First-principles data

| crystal | space group | system | theory | remark | result |
|---|---|---|---|---|---|
| Mg2Hg2S3Se | R3m | biaxial ε_∥ = -1%, (11-20) plane | HISS | - | calculated minimum direct energy gap 1.494 eV; energy difference ΔE with respect to the unstrained lattice 1.432 meV/atom; mean in-plane stress σ_∥ (positive = tensile) -0.923 GPa |
| YTiSi | P4/nmm | - | HSE06 | - | D(E) averaged from about 0.2 eV below to about 0.2 eV above E_F 0.742 states/eV per atom |
| BaCa2Sb2 | P-3m1 | - | GLLB-SC | - | conduction-band effective mass 0.54 m0 |
| Bi3GaP4 | Pm | - | r2SCAN | - | avg. NN distance at the Bi site (4 neighbors) 2.825 angstrom |
| Mg3BN3 | P63/m | - | WC | - | conduction-band effective mass 0.32 m0 |
| Cs4TlI3Cl2 | P1 | - | LDA | doubtful: it includes the strain energy of another functional's geometry | ΔE_mix vs. I4 Cs4TlCl5 and I4 Cs4TlI5 16.75 meV/atom |
| InTaO4 | Cmmm | - | SG4 | - | calculated minimum direct energy gap 2.482 eV |
| BaAl2O4 | C2 | [001] axis strained by -3.6%, remaining dimensions unchanged | rigid-ion Morse (force field) | doubtful | energy difference ΔE with respect to the unstrained lattice 5.800 meV/atom; uniaxial stress (+ tensile, − compressive) -2.164 GPa |